Simulation summary

When CsAtF2 (space group R-3m) is calculated with r2SCAN, the electron DOS mass mde is 0.92 mₑ, the effective DOS Nc (T = 300 K) is 2.2e+19 per cm³, the energy offset of the second conduction band from the first is 2.46 eV, the hole effective mass mp* is 3.1 mₑ, the m*_DOS,h is 6.2 mₑ and the 300 K effective density of valence-band states NV is 3.8e+20 per cm³.

We ran r2SCAN+rVV10 on Cs₂Tm₂HfS₆ (space group C2/m, #12) and found that its electron DOS mass mde is 0.80 mₑ, its effective DOS Nc (T = 300 K) is 1.8e+19 per cm³, its energy offset of the second conduction band from the first is 0.50 eV, its hole effective mass mp* is 0.83 mₑ, its m*_DOS,h is 2.1 mₑ and its 300 K effective density of valence-band states NV is 7.7e+19 per cm³.

When Li₆CuCl₈ (space group I4/mmm, #139) is calculated with r2SCAN, the electron DOS mass mde is 3.6 mₑ, the effective DOS Nc (T = 300 K) is 1.7e+20 per cm³, the energy difference from the first conduction band to the next with the same spin is 4.52 eV, the hole effective mass mp* is 2.7 mₑ, the m*_DOS,h is 3.7 mₑ and the 300 K effective density of valence-band states NV is 1.8e+20 per cm³.

When Tl₂PbCeSe₄ (space group P2/m, #10) is calculated with r2SCAN+rVV10, the electron DOS mass mde is 15 mₑ, the effective DOS Nc (T = 300 K) is 1.5e+21 per cm³, the energy offset of the second conduction band from the first is 0.00 eV, the hole effective mass mp* is 0.46 mₑ, the m*_DOS,h is 1.3 mₑ and the 300 K effective density of valence-band states NV is 3.8e+19 per cm³.

We ran r2SCAN on Th₃P₂N₂ (space group R3̄m, #166) and found that its electron DOS mass mde is 2.1 mₑ, its effective DOS Nc (T = 300 K) is 7.6e+19 per cm³, its energy offset of the second conduction band from the first is 1.24 eV, its hole effective mass mp* is 1.2 mₑ, its m*_DOS,h is 2.4 mₑ and its 300 K effective density of valence-band states NV is 9.3e+19 per cm³.

When MgCdSn2As4 (space group I-4) is calculated with r2SCAN+rVV10, the electron DOS mass mde is 0.053 mₑ, the effective DOS Nc (T = 300 K) is 3.1e+17 per cm³, the energy offset of the second conduction band from the first is 1.09 eV, the hole effective mass mp* is 0.45 mₑ, the m*_DOS,h is 0.68 mₑ and the 300 K effective density of valence-band states NV is 1.4e+19 per cm³.

We ran r2SCAN on Ti3Ni4As4 (space group I-42m) and found that its electron DOS mass mde is 3.8 mₑ, its effective DOS Nc (T = 300 K) is 1.9e+20 per cm³, its energy offset of the second conduction band from the first is 0.00 eV, its hole effective mass mp* is 1.2 mₑ, its m*_DOS,h is 3.6 mₑ and its 300 K effective density of valence-band states NV is 1.7e+20 per cm³.

We ran r2SCAN on Na6MgH8 (space group Fm-3m) and found that its electron DOS mass mde is 1.2 mₑ, its effective DOS Nc (T = 300 K) is 3.1e+19 per cm³, its energy offset of the second conduction band from the first is 0.41 eV, its hole effective mass mp* is 1.9 mₑ, its m*_DOS,h is 4.1 mₑ and its 300 K effective density of valence-band states NV is 2.1e+20 per cm³.

We ran r2SCAN on rubidium orthoborate (space group P2₁/c, #14) and found that its electron DOS mass mde is 0.47 mₑ, its effective DOS Nc (T = 300 K) is 8.2e+18 per cm³, its energy offset of the second conduction band from the first is 1.37 eV, its hole effective mass mp* is 28 mₑ, its m*_DOS,h is 17 mₑ and its 300 K effective density of valence-band states NV is 1.8e+21 per cm³.

We ran r2SCAN on K₃PaV₂O₈ (space group C2/m, #12) and found that its electron DOS mass mde is 4.1 mₑ, its effective DOS Nc (T = 300 K) is 2.1e+20 per cm³, its energy difference from the first conduction band to the next with the same spin is 0.02 eV, its hole effective mass mp* is 12 mₑ, its m*_DOS,h is 9.7 mₑ and its 300 K effective density of valence-band states NV is 7.6e+20 per cm³.

When K₃Tl₃CdF₈ (space group R3̄m, #166) is calculated with r2SCAN, the electron DOS mass mde is 0.92 mₑ, the effective DOS Nc (T = 300 K) is 2.2e+19 per cm³, the energy offset of the second conduction band from the first is 0.10 eV, the hole effective mass mp* is 13 mₑ, the m*_DOS,h is 11 mₑ and the 300 K effective density of valence-band states NV is 9.6e+20 per cm³.

We ran r2SCAN on Li₂GeSiSe₄ (space group Pmn2₁, #31) and found that its electron DOS mass mde is 0.59 mₑ, its effective DOS Nc (T = 300 K) is 1.1e+19 per cm³, its energy offset of the second conduction band from the first is 0.20 eV, its hole effective mass mp* is 0.39 mₑ, its m*_DOS,h is 2.0 mₑ and its 300 K effective density of valence-band states NV is 7.2e+19 per cm³.

When Ra₂CaPuO₆ (space group C2/m, #12) is calculated with r2SCAN, the electron DOS mass mde is 27 mₑ, the effective DOS Nc (T = 300 K) is 3.5e+21 per cm³, the energy difference from the first conduction band to the next with the same spin is 0.00 eV, the hole effective mass mp* is 5.7 mₑ, the m*_DOS,h is 5.6 mₑ and the 300 K effective density of valence-band states NV is 3.3e+20 per cm³.

When ZnInGaSe₃S (space group P1, #1) is calculated with r2SCAN+rVV10, the electron DOS mass mde is 0.18 mₑ, the effective DOS Nc (T = 300 K) is 2e+18 per cm³, the energy offset of the second conduction band from the first is 1.34 eV, the hole effective mass mp* is 0.88 mₑ, the m*_DOS,h is 1.8 mₑ and the 300 K effective density of valence-band states NV is 6.1e+19 per cm³.

We ran r2SCAN on Fr₂RbHg₂F₇ (space group I4/mmm, #139) and found that its electron DOS mass mde is 0.47 mₑ, its effective DOS Nc (T = 300 K) is 8.1e+18 per cm³, its energy offset of the second conduction band from the first is 1.28 eV, its hole effective mass mp* is 1.8 mₑ, its m*_DOS,h is 12 mₑ and its 300 K effective density of valence-band states NV is 9.9e+20 per cm³.

When Na₅HF₄ (space group R3̄m, #166) is calculated with r2SCAN, the electron DOS mass mde is 0.57 mₑ, the effective DOS Nc (T = 300 K) is 1.1e+19 per cm³, the energy offset of the second conduction band from the first is 0.92 eV, the hole effective mass mp* is 2.0 mₑ, the m*_DOS,h is 4.1 mₑ and the 300 K effective density of valence-band states NV is 2.1e+20 per cm³.